crystal  symmetry  method  result
CeLiBr5  C2/c  r2SCAN+rVV10  average QTAIM atomic volume of Li 4.1 Å³; average QTAIM atomic volume of Ce 18.9 Å³; average QTAIM atomic volume of Br 41.8 Å³
PbPa2F11  Ibam  r2SCAN  calculated electronic band gap 0.00 eV
FeK2GeTe4  I-42m  r2SCAN + SOC  orbital moment per Fe atom (M ∥ c) 0.064 Bohr magnetons; orbital moment μL of Fe with magnetisation parallel to [1 −1 0] 0.098 Bohr magnetons
MnCr4  I4/m  r2SCAN  volume per atom 13.4 Å3/atom
GaInAu2Sr  P4/nmm  r2SCAN  density of states at the Fermi level 0.42 per eV per atom
Y6Te5S  C2/m  r2SCAN+rVV10  formation energy -1.69 eV/atom
C4H6FKN2O6S  P-1  r2SCAN+rVV10  average QTAIM atomic volume of F 14.5 Å³
Au5AgPd2  Pbam  r2SCAN  reflection dip wavelength λ_dip 500 nm; reflectance at the dip 49 %
UCrLi2S4  P2/m  r2SCAN  total magnetic moment per atom 0.75 μ_B/atom
Ir2ScY  P4/mmm  r2SCAN  C_abs/V of a small sphere in water (400–700 nm) 23 μm²/μm³; C_abs/V of a small sphere in water (700–1350 nm) 4.1 μm²/μm³
Fe2(HPO3)3  P63/m  HSE06  maximum magnitude of the atomic-sphere moment μ(Fe) 4.05 Bohr magnetons
Rh2YLa  P4/mmm  r2SCAN  ε′(633 nm) -2.6; imaginary dielectric function ε2(633 nm) 13